DFT results

HSE06 ΔSCF on r²SCAN+rVV10 geometries gives an F atom (bonded to 2 Hf of the surface) of reacted XeF2 (split into Xe (with no bond to the surface) and 2 × F (on Hf)) on hydroxylated monoclinic HfO<sub>2</sub>(001) surface (7.6 bridging OH/nm²) (coverage 0.95 per nm²) (remark: its lab check passed, but had no case like this; other products may be lower) a BE(F 1s) relative to E<sub>vac</sub> of the surface prior to adsorption (single-line experimental calibration) of 690.42 eV.